Simulation summary

RbAuTeSe2 (space group C2/c)
functional: PET-OMat-S+D3(BJ) (machine-learned potential)
formation energy per atom: -0.4 eV per atom

Sc4SiS4 (space group Cc, no. 9)
functional: hybrid DFT (HSE06)
calculated bandgap energy: 0.0 eV

CdAu5P (space group P4/mmm, no. 123)
functional: OFR2
formation energy per atom: 0.0 eV per atom

Cr13CoIr2 (space group P4/mmm, no. 123)
functional: DFT (r2SCAN)
remark: doubtful
net magnetic moment μ: 0.6 Bohr magnetons per atom

Hf6NiGa2 (space group P-62m, no. 189)
functional: DFT (PBEsol)
DOS within ~0.2 eV of E_F: 1.027 states/eV per atom

MgHgCdS3 (space group P3m1, no. 156)
functional: DFT (LDA)
formation energy per atom: -0.9 eV per atom

NaSrHfNbO6 (space group F-43m)
functional: SevenNet-l3i5+D3(BJ) (machine-learned potential)
formation energy per atom: -2.9 eV per atom

CaTiCl6 (space group R-3m, no. 166)
functional: r2SCAN+D3(BJ)
remark: doubtful: it relaxed to a cell whose proportions differ from the given one's by over 8%
formation energy per atom: -2.1 eV per atom

HfCr3C2N2 (space group R-3m)
functional: DFT (PBEsol)
remark: not the ground state
⟨d_NN⟩: 2.060 angstrom
unit-cell parameter a: 3.010 angstrom

Zr5In (space group Cmmm)
functional: MACE-MPA-0 (machine-learned potential)
average volume per atom: 23 Å^3/atom

Ca2CoPt3 (space group C2/m, no. 12)
functional: DFT (r2SCAN)
net magnetic moment μ: 0.0 Bohr magnetons per atom

CoAlGe (space group P4/nmm)
functional: MACE-MPA-0 (machine-learned potential)
formation energy per atom: -0.4 eV per atom

V4Si2CN (space group P-3m1, no. 164)
functional: MS1
formation energy per atom: -0.6 eV per atom

O2BrF (space group Cc, no. 9), at p = 1 GPa
functional: vdW-DF-cx
average volume per atom: 14 Å^3/atom

C6H8Br4Hg2N2 (space group P-1, no. 2)
functional: optB88-vdW
remark: doubtful
hole effective mass (harmonic mean over directions): 1.257 m0

Ir3CuAl6 (space group P3m1, no. 156)
functional: rMS-RPBEl
DOS within ~0.2 eV of E_F: 0.398 states/eV per atom